PBE run on Cu2Al2Se3Te in C2, +1.6% uniaxial strain along [100] finished: a = 12.91 angstrom, lattice parameter b = 5.718 angstrom, cell length c = 5.756 angstrom, volumetric mass density = 4.761 g/cm3, mean nearest-neighbor separation = 2.465 angstrom, d_min(Al–first shell) = 2.444 angstrom
PBE run on ZnSnO3 in C2/m, +4.5% uniaxial strain along [001] finished: a = 12.81 angstrom, lattice parameter b = 3.269 angstrom, cell length c = 6.452 angstrom, volumetric mass density = 5.923 g/cm3, mean nearest-neighbor separation = 2.000 angstrom, d_min(O–first shell) = 1.937 angstrom
PBE run on Y2Sc3InN6 in Cm, -3.6% biaxial strain in the (001) plane finished: a = 13.93 angstrom, lattice parameter b = 3.196 angstrom, cell length c = 6.756 angstrom, volumetric mass density = 5.790 g/cm3, mean nearest-neighbor separation = 2.235 angstrom, d_min(Sc–first shell) = 2.205 angstrom
rev-vdW-DF2 run on MgSnGe2O4 in I4mm, at 2 GPa finished: a = 3.705 angstrom, cell length c = 17.41 angstrom, volumetric mass density = 4.897 g/cm3, mean nearest-neighbor separation = 2.047 angstrom, d_min(Mg–first shell) = 1.959 angstrom, longest center-to-vertex distance in the Mg coordination polyhedron = 1.959 angstrom
r2SCAN run on BiScO3 in R-3c finished: a = 5.739 angstrom, cell length c = 13.78 angstrom, volumetric mass density = 7.652 g/cm3, mean nearest-neighbor separation = 2.136 angstrom
PBEsol run on RhCoPt2 in C2/m, -2% uniaxial strain along [001] finished: a = 8.940 angstrom, lattice parameter b = 2.717 angstrom, cell length c = 4.568 angstrom, volumetric mass density = 16.81 g/cm3, mean nearest-neighbor separation = 2.648 angstrom, d_min(Pt–first shell) = 2.639 angstrom
PBEsol run on Ti3IrSi4 in Pm finished: a = 4.898 angstrom, lattice parameter b = 3.765 angstrom, cell length c = 6.137 angstrom, volumetric mass density = 6.578 g/cm3, mean nearest-neighbor separation = 2.473 angstrom, conventional unit-cell parameter β = 91.59 degrees
PBE run on SrSn2Si2 in P-3m1, +0.75% uniaxial strain along [0001] finished: a = 4.751 angstrom, cell length c = 7.036 angstrom, volumetric mass density = 4.603 g/cm3, mean nearest-neighbor separation = 2.837 angstrom, d_min(Sn–first shell) = 2.719 angstrom, longest center-to-vertex distance in the Sn coordination polyhedron = 2.811 angstrom
PBE run on PbSi2Ge3 in C222 finished: a = 5.838 angstrom, lattice parameter b = 17.53 angstrom, cell length c = 5.890 angstrom, volumetric mass density = 5.303 g/cm3, mean nearest-neighbor separation = 2.495 angstrom
LDA run on AsRuO3 in R3m, +0.8% biaxial strain in the (0001) plane finished: a = 5.576 angstrom, cell length c = 6.968 angstrom, volumetric mass density = 5.947 g/cm3, mean nearest-neighbor separation = 1.889 angstrom, d_min(Ru–first shell) = 1.983 angstrom, longest center-to-vertex distance in the Ru coordination polyhedron = 2.038 angstrom
r2SCAN run on Mg3Ag4In in R-3m, +0.5% biaxial strain in the (0001) plane finished: a = 4.717 angstrom, cell length c = 23.00 angstrom, volumetric mass density = 6.959 g/cm3, mean nearest-neighbor separation = 2.836 angstrom, d_min(In–first shell) = 2.901 angstrom, longest center-to-vertex distance in the In coordination polyhedron = 2.917 angstrom
PBE run on Re2FeCo20B6 in Fm-3m finished: a = 10.44 angstrom
r2SCAN+D3(BJ) run on MoSeTe in P-6m2, -3% biaxial strain in the (0001) plane finished: a = 3.311 angstrom, cell length c = 13.76 angstrom, volumetric mass density = 7.690 g/cm3, mean nearest-neighbor separation = 2.605 angstrom, d_min(Te–first shell) = 2.684 angstrom, longest center-to-vertex distance in the Te coordination polyhedron = 2.684 angstrom
PBE run on K2MgCrF6 in I4/mmm finished: a = 5.682 angstrom, cell length c = 8.916 angstrom, volumetric mass density = 3.098 g/cm3, mean nearest-neighbor separation = 2.159 angstrom, d_min(Mg–first shell) = 1.977 angstrom, longest center-to-vertex distance in the Mg coordination polyhedron = 2.027 angstrom
LDA run on PdNiSi2 in Pmn21, +1% uniaxial strain along [001] finished: a = 3.355 angstrom, lattice parameter b = 5.336 angstrom, cell length c = 5.842 angstrom, volumetric mass density = 7.027 g/cm3, mean nearest-neighbor separation = 2.321 angstrom, d_min(Si–first shell) = 2.319 angstrom
PBE run on Al3GaS6 in R3, +0.75% uniaxial strain along [0001] finished: a = 6.100 angstrom, cell length c = 16.67 angstrom, volumetric mass density = 3.181 g/cm3, mean nearest-neighbor separation = 2.398 angstrom, d_min(S–first shell) = 2.390 angstrom, longest center-to-vertex distance in the S coordination polyhedron = 2.583 angstrom
PBEsol run on ZrS2 in Pca21, -0.75% uniaxial strain along [100] finished: a = 6.328 angstrom, lattice parameter b = 6.031 angstrom, cell length c = 6.099 angstrom, volumetric mass density = 4.433 g/cm3, mean nearest-neighbor separation = 2.510 angstrom, d_min(Zr–first shell) = 2.462 angstrom; vs experiment: unstrained ZrS2 (phase not stated): density 3.87 g/cm³ (hexagonal)
LDA run on Co3Ni2Si10 in R-3m finished: a = 3.746 angstrom, cell length c = 45.99 angstrom, volumetric mass density = 5.124 g/cm3, mean nearest-neighbor separation = 2.274 angstrom, d_min(Si–first shell) = 2.250 angstrom, longest center-to-vertex distance in the Si coordination polyhedron = 2.655 angstrom
PBEsol run on AgCu2Sn in Pmm2, -1.5% uniaxial strain along [001] finished: a = 4.437 angstrom, lattice parameter b = 5.629 angstrom, cell length c = 4.914 angstrom, volumetric mass density = 9.571 g/cm3, mean nearest-neighbor separation = 2.717 angstrom, d_min(Ag–first shell) = 2.690 angstrom
PBE run on Sc2LaAlO6 in R3 finished: a = 5.423 angstrom, cell length c = 14.44 angstrom, volumetric mass density = 4.765 g/cm3, mean nearest-neighbor separation = 2.034 angstrom, d_min(Al–first shell) = 1.971 angstrom, longest center-to-vertex distance in the Al coordination polyhedron = 2.011 angstrom
PBE+D3(BJ) run on Al2TeSe in P-6m2 finished: a = 3.900 angstrom, cell length c = 16.66 angstrom, volumetric mass density = 3.943 g/cm3, mean nearest-neighbor separation = 2.547 angstrom, d_min(Se–first shell) = 2.503 angstrom, longest center-to-vertex distance in the Se coordination polyhedron = 2.503 angstrom
PBE run on KSbSe2 in P2/c, +3% uniaxial strain along [001] finished: a = 6.695 angstrom, lattice parameter b = 6.610 angstrom, cell length c = 13.94 angstrom, volumetric mass density = 3.770 g/cm3, mean nearest-neighbor separation = 2.774 angstrom, d_min(Sb–first shell) = 2.608 angstrom
PBE run on Ca2PtZn in Amm2, +1.6% uniaxial strain along [010] finished: a = 4.336 angstrom, lattice parameter b = 4.295 angstrom, cell length c = 10.75 angstrom, volumetric mass density = 5.651 g/cm3, mean nearest-neighbor separation = 2.824 angstrom, d_min(Zn–first shell) = 2.565 angstrom
LDA run on WMo3N2 in C2/m finished: a = 9.084 angstrom, lattice parameter b = 4.193 angstrom, cell length c = 8.326 angstrom, volumetric mass density = 11.77 g/cm3, mean nearest-neighbor separation = 2.088 angstrom, conventional unit-cell parameter β = 117.3 degrees